DFT results

Crystal & Space group & Method & Result \\
\hline
orthorhombic SmPtGe₂ & Immm & DFT (r2SCAN) & interband ε2 (0.5 eV) 34; interband ε2 (0.75 eV) 32; interband ε2 (1 eV) 19; interband ε2 (1.25 eV) 17; interband ε2 (1.5 eV) 19; interband ε2 (2 eV) 18 \\
tetragonal NiRh₄ZnAl₂ & P4/mmm & DFT (r2SCAN) & interband ε2 (0.5 eV) 24; interband ε2 (0.75 eV) 26; interband ε2 (1 eV) 38; interband ε2 (1.25 eV) 34; interband ε2 (1.5 eV) 30; interband ε2 (2 eV) 25 \\
hexagonal Tm₂In & P6₃/mmc & DFT (r2SCAN) & interband ε2 (0.5 eV) 24; interband ε2 (0.75 eV) 17; interband ε2 (1 eV) 23; interband ε2 (1.25 eV) 32; interband ε2 (1.5 eV) 31; interband ε2 (2 eV) 15 \\
Ti4N & Cmmm & DFT (r2SCAN) & interband ε2 (3 eV) 15; interband ε2 (5 eV) 7.2 \\
chalcopyrite CuInSe₂ & I-42d & DFT (r2SCAN) & interband ε2 (3 eV) 4.6; interband ε2 (5 eV) 8.8 \\
CaScSn6 & P4/mmm & DFT (r2SCAN) & interband ε2 (0.5 eV) 150; interband ε2 (0.75 eV) 90; interband ε2 (1 eV) 72; interband ε2 (1.25 eV) 53; interband ε2 (1.5 eV) 41; interband ε2 (2 eV) 26 \\
tetragonal La₂MgCu₄Zn₃ & P-4m2 & DFT (r2SCAN) & interband ε2 (0.5 eV) 142; interband ε2 (0.75 eV) 67; interband ε2 (1 eV) 35; interband ε2 (1.25 eV) 22; interband ε2 (1.5 eV) 13; interband ε2 (2 eV) 9.6 \\
Ba2PdZn3Ga4 & P-4m2 & DFT (r2SCAN) & interband ε2 (3 eV) 9.7; interband ε2 (5 eV) 5.7 \\
monoclinic Ca₃Ag₂Ge₄ & C2/m & DFT (r2SCAN) & interband ε2 (0.5 eV) 35; interband ε2 (0.75 eV) 19; interband ε2 (1 eV) 17; interband ε2 (1.25 eV) 15; interband ε2 (1.5 eV) 17; interband ε2 (2 eV) 13 \\
orthorhombic MoPd₅Pt₂ & Pbam & DFT (r2SCAN) & interband ε2 (3 eV) 16; interband ε2 (5 eV) 5.0 \\
tetragonal ScZrAuIn & P4mm & DFT (r2SCAN) & interband ε2 (3 eV) 13; interband ε2 (5 eV) 11 \\
Mg3TaRh4 & Pmmm & DFT (r2SCAN) & interband ε2 (3 eV) 16; interband ε2 (5 eV) 10 \\
orthorhombic Ba₆Au₅Sb & Immm & DFT (r2SCAN) & interband ε2 (0.5 eV) 46; interband ε2 (0.75 eV) 24; interband ε2 (1 eV) 13; interband ε2 (1.25 eV) 9.5; interband ε2 (1.5 eV) 13; interband ε2 (2 eV) 9.6 \\
Y5Rh4Sn & P4/mmm & DFT (r2SCAN) & interband ε2 (3 eV) 11; interband ε2 (5 eV) 9.4 \\
orthorhombic Cu₂Au₃Zn & Cmmm & DFT (r2SCAN) & interband ε2 (3 eV) 7.1; interband ε2 (5 eV) 4.6 \\
rhombohedral Cu₃Si₂ & R-3m & DFT (r2SCAN) & interband ε2 (0.5 eV) 113; interband ε2 (0.75 eV) 93; interband ε2 (1 eV) 61; interband ε2 (1.25 eV) 54; interband ε2 (1.5 eV) 29; interband ε2 (2 eV) 23 \\